First-principles data

* a Si vacancy with added 4 H near the interface of Si4O5N2 on Si(001), 1.0 Å into the Si from interface 1: hybrid DFT (HSE06) (remark: one site in one model; not checked against measurements) binding energy (positive if bound) relative to 4 separate atoms of interstitial H 5.5 Å into the Si (Fermi level at the VBM of Si) 5.08 eV, binding energy (positive if bound) relative to 4 separate atoms of interstitial H 5.5 Å into the Si (Fermi level at mid-gap of Si) 7.73 eV, binding energy (positive if bound) relative to 4 separate atoms of interstitial H 5.5 Å into the Si (Fermi level at the CBM of Si) 7.64 eV